First-principles data

Q: What does r2SCAN+rVV10 give for the reaction La-O + HCl → La-Cl + H-O of one molecule with one La-O bond in amorphous phase of La2O3 (for one 2.46 Å bond chosen as representative, with 7 O around the La under attack and 4 La around the leaving O, at 104°, 106° and 135° to the bond) (remark: a learned potential made the glass; other bonds change too; the molecule falls apart with no barrier; the attacked bond doesn't fully break; includes a lasting rearrangement of the glass)?
A: The zero-point energy correction to the reaction energy (relative to the free gas and the empty glass) is 0.14 eV.